Simulation summary

With r2SCAN, we obtain for Ge<sub>23</sub>LiN<sub>24</sub>V<sub>72</sub> (space group Fmm2, #42) (remark: the magnetic order is undecided) a net magnetic moment μ of 0.01 μB per atom. Calculations on Fe<sub>2</sub>O<sub>11</sub>V<sub>3</sub>Zn (space group P-1, #2) with r2SCAN+U yield a largest atomic magnetic moment of 3.86 μ_B, a net magnetization of 0.00 T and a lowest energy among non-FM spin configurations, referenced to FM of -6 meV per magnetic atom. With r2SCAN, we obtain for bcc elemental tantalum (nonmagnetic calculation) an E<sub>f</sub> of 0.00 eV/atom. Calculations on a neutral missing O atom (v<sub>O</sub>) in 6H-strontium manganese trioxide with r2SCAN+U yield a total magnetic moment difference (cell with one vacancy minus perfect cell) of 0.00 μ_B.